Computed values

## reaction Rh(C2H4)2(Cp)* + H* → Rh(C2H4)2* + CpH* on Rh(111)
r²SCAN+rVV10//rev-vdW-DF2 results
remark: this method puts whole depositions too far uphill; the slab's lower magnetic state isn't used
reaction energy for separately adsorbed reactants and products: -1.38 eV

## SiMe(OMe)3 adsorbed on α-cristobalite SiO2(101) with 4.9 single silanols per nm², coverage 0.61 per nm², intact
rev-vdW-DF2//r²SCAN+rVV10 results
remark: the same calculation in r2SCAN+rVV10 missed its lab check
ΔE_ads (negative means binding): -0.99 eV